Calculated properties

Si(100)-(2×1), with one H on each dimer atom, etch step (*Si)SiCl3 → *SiCl + SiCl2(g) (SiCl2 leaving; once the site has reacted with 2 HCl), 1.18 nm² cell / r²SCAN+rVV10 / r(Si–Cl) for the newly formed bond, product 2.11 Å
α-cristobalite SiO2(101) with 4.9 single silanols per nm², etch step (*O)3Si(OH) + HCl(g) → (*O)3SiCl + H2O(g) (HCl replacing OH), 1.63 nm² cell / r²SCAN+rVV10 / r(Si–Cl) for the newly formed bond, product 2.02 Å